Calculated properties

clean Ag(111) single-crystal surface, ordered monolayer of the amine C10H6F17N (R-NH2 → RNH2*, R = 1H,1H,2H,2H-perfluorodecyl), surface density 2.78 molecules per nm², 1 in each cell
functional: BEEF-vdW on rev-vdW-DF2 geometries
remark: this kind of calculation missed its lab check; such changes were mostly too negative
ΔWF upon coating: -0.85 eV

the reaction Sc(MeCp)3* → Sc(MeCp)2* + (MeCp)* on Al/Sc-terminated Al3Sc(111) precovered with 2.0 (MeCp) per nm², 2.03 nm² cell
functional: r2SCAN+rVV10//rev-vdW-DF2
remark: the same calculation in rev-vdW-DF2 missed its lab check on clean surfaces' barriers; the surface itself rearranges; the barrier may be too high, as the path starts above the reactants' lowest state; the layer rearranges into a higher form than its reference, and a lower one may exist; no saddle, and the path may rise further
energy of the highest point on the proposed path relative to the adsorbed reactant: 0.47 eV

cubic diamond (carbon), Sc_C, spin magnetic moments of 1 and 0 μB in charge states 0 and -1, respectively
functional: HISS
remark: such values missed their lab check
vertical emission energy for radiative electron capture at charge state 0: 3.37 eV
vertical absorption energy for exciting an electron from the defect at charge -1 to the conduction band: 4.16 eV
vertical transition energy for radiative hole capture, initial charge state -1: 1.86 eV
Franck-Condon photoionization energy for hole release from charge 0: 2.65 eV

amorphous In-Ga-Zn oxide (In:Ga:Zn = 5:1:3), Ga atom (neighbours O at 1.84, 1.89, 1.93 and 2.20 Å; H at 1.63 Å; nearest metal Zn at 2.89 Å; 1.63 Å from the defect) at an O vacancy holding two H (charge 0; as two H on metals; the missing O was bonded to 2 In, 1 Ga and 1 Zn; nearest metals Zn at 2.1 Å, Ga at 2.1 Å, In at 2.2 Å, In at 2.3 Å and In at 3.4 Å)
functional: HSE06 on r2SCAN geometries
remark: such values missed their lab check; a learned potential made the glass
C_Q (e²qQ/h) of ⁷¹Ga: 11.5 MHz
quadrupolar asymmetry parameter ηQ: 0.38

non-crystalline In–Ga–Zn oxide with [In]:[Ga]:[Zn] = 2:1:3, O atom (neighbours Ga at 1.86 Å (which has 4 O), Zn at 1.89 Å (4 O), In at 2.15 Å (6 O)), pristine structure from quench run 6
functional: HSE06 ΔSCF on r2SCAN geometries
remark: not checked against measurements; a learned potential made the glass
EB(O 1s) − ⟨EB(O 1s, defect-free film)⟩: 0.38 eV

wurtzite gallium nitride, Sr_Ga, charge +1, spin 1, about Cs symmetry, nucleus: Ga with 4 N at 1.91 to 1.99 Å, 1.99 Å from the atom with the most spin, mean of 2 alike
functional: r2SCAN on HSE06 geometries
remark: the isotropic part lacks core polarization; in a test radical the isotropic part was over 25% off the all-electron value
⁶⁹Ga isotropic hyperfine coupling: -37.2 MHz
axial hyperfine coupling constant b of ⁶⁹Ga (with A∥ = a + 2b): -1.21 MHz

anatase TiO2 (space group I41/amd), Mn on Ti's site, net spin 4 μB at charge -1 and 5 μB at charge -2
functional: HSE
remark: the carrier changes its orbital on the way; the host also self-traps holes; from an extrapolated curve; such barriers missed their lab check, and real ones can be far lower
classical barrier to hole trapping by the defect in charge state -2, from configuration-coordinate curves: 0.35 eV
Marcus-theory energy barrier to hole capture, initial charge -2: 0.68 eV

MgCp2 adsorbed on 4H-SiC(0001), with one H on each top Si atom, coverage 1.02 per nm², intact
functional: r2SCAN+rVV10
minimum nonbonded C(ads)···H(surf) distance: 2.77 Å

gas-phase oxidative addition Ru(PhEt) + HBr → RuH(PhEt)Br, PhEt: ethylbenzene
functional: PBE0-D3(BJ)//ωB97X-D3(BJ) (ωB97X-V for some structures)
remark: the same calculation in ωB97M-V missed its lab check on transition metals' reaction enthalpies
heat of reaction ΔH at 298 K: -254.6 kJ/mol

amorphous indium zinc oxide with an atomic In:Zn ratio of 1:3, Zn atom (bonded to 4 O; to 5 O without the defect; 2.47 Å from the defect) at an O vacancy (charge +2; the missing O was bonded to 2 In and 2 Zn; nearest metals In at 2.4 Å, In at 2.5 Å, Zn at 2.5 Å, Zn at 2.9 Å and Zn at 2.9 Å)
functional: HSE06 on r2SCAN geometries
remark: such values missed their lab check; a learned potential made the glass; the sign means little, as η is near 1
⁶⁷Zn NMR quadrupolar coupling parameter C_Q: 12.3 MHz

gas-phase conversion of Nb(CH3)3Cl2 to Nb(CH3)2Cl2I via protonolysis by HI with release of CH4
functional: CCSD(T)//ωB97X-D3(BJ)
remark: the same calculation in ωB97M-V missed its lab check on activation energies; its basis overbinds saddles with such heavy atoms, so the barrier is probably too low
ΔH‡(298 K) relative to separated reactants on the singlet surface: 27.1 kJ/mol

AlMo3 (space group Pm-3n), vacancy-mediated La diffusion, on the Mo sublattice, in a pair with one Mo vacancy
functional: PBEsol on r2SCAN geometries
remark: not checked against measurements; activation energies built on it missed their lab check
migration barrier Em (∥ [010]): 5.17 eV
Em (3D), upper bound: 5.44 eV
highest transition-state energy among the impurity hops, referenced to the ground-state impurity–vacancy complex: 5.17 eV